Calculated properties

Formula	Space group	Case	Functional	Remark	Initial-state P 2p BE shift vs. the perfect crystal (avg. of 4 atoms, 2.4 Å from defect center) [eV]	Initial-state In 3d BE shift vs. the perfect crystal (avg. of 11 atoms, 4.2 Å from defect center) [eV]
zinc-blende InP	F-43m	As on In's site, charge +2	r2SCAN meta-GGA	such values missed their lab check, which had only other elements; one k-point can split like atoms by about 0.3 eV	1.36	0.60